hybrid DFT (HSE06) gives CaAu2SiS4 [I222] a volumetric mass density of 4.977 g/cm3, an average nearest-neighbor distance of 2.272 angstrom, an a of 6.208 angstrom, a lattice constant b of 6.923 angstrom, a cell parameter along the c axis of 9.167 angstrom and a mean distance between the calcium site and the 4 closest atoms of 2.784 angstrom. DFT (r2SCAN) predicts that Cu2HgTiS4 [I-42m] (+0.75% uniaxial strain along [100]) has a calculated VBM–CBM gap of 0.46 eV.